{"compound": "TiN(111)/m-HfO₂(001)/TiN(111) stack with an interstitial O", "system": "1.3 Å from the outermost electrode layer at interface 2, areal density 6.3×10¹³ cm⁻²", "method": "DFT-HSE06", "remark": "one site in one model", "defect-to-electrode electron transfer (Bader charge analysis)": -0.77, "charge state of the O atom by Bader charge partitioning [e]": -1.46}
{"compound": "Mg on Zr's site in a stack of monoclinic ZrO2(010) between TiN(001) electrodes with 5.5 more O per nm²", "system": "3.2 Å from the electrode's outer plane at interface 1, in the monoclinic ZrO2, at a site bonded to 7 O, 9.2×10¹³ per cm²", "method": "DFT-PBEsol", "remark": "one site in one model", "defect-to-electrode electron transfer (Bader charge analysis)": -0.82, "charge state of the Mg atom by Bader charge partitioning [e]": 1.74}
{"compound": "interstitial O in a stack of amorphous Al2O3 between TiN(001) electrodes with 5.2 more O per nm²", "system": "2.1 Å from the electrode's outer plane at interface 2, 8.6×10¹³ per cm²", "method": "DFT-r2SCAN", "remark": "one site in one model; the defect moves or rebonds away from this site; includes another atom's leaving its site", "defect-to-electrode electron transfer (Bader charge analysis)": -1.49, "d_min of the O atom (bond to Al) [angstrom]": 1.87, "charge state of the O atom by Bader charge partitioning [e]": -1.40}
{"compound": "Zr-site Si in TiN(111)/o-phase Hf₀.₅Zr₀.₅O₂/TiN(111)", "system": "distance 2.1 Å to the electrode's outermost atomic plane, interface 1, bonds to 6 O, 6.3×10¹³ cm⁻²", "method": "LAK", "remark": "one site in one model; the defect moves or rebonds away from this site; includes another atom's leaving its site", "defect-to-electrode electron transfer (Bader charge analysis)": -0.03, "charge state of the Si atom by Bader charge partitioning [e]": -0.61}